DFT results

With PET-OMat-S+D3(BJ) (machine-learned potential), we obtain for ordered W0.5Mo0.5SSe (Pm) a wavenumber of the lowest-lying optical phonon at the Brillouin zone centre (negative if imaginary) of 120.8 cm-1.
Calculations on an InGaO3(0001) slab (R-3) (slab thickness = 4.8 Å) with PBE0@PBE yield an ionization potential (IP) of 6.98 eV.
Calculations on Mn3VFe4Co4Si4 (P-43m) with GGA-PBE yield a density of states N(E) averaged over approximately EF ± 0.4 eV of 0.542 states/eV per atom, a spin polarization around the Fermi energy of 78.25 %, a maximum site-projected spin moment of 2.762 μB and a mixing enthalpy with respect to F-43m VFeCoSi and F-43m MnFeCoSi of -13.32 meV per atom.
With GGA-PBE, we obtain for a (0 0 1)-oriented surface of ZnS (zinc(II) sulfide) (P4_2/mnm) (slab thickness = 11.4 Å) an ionization potential (IP) of 6.07 eV. Experiment gives ZnS (phase not stated) an ionisation energy of 7.5 eV (photothreshold).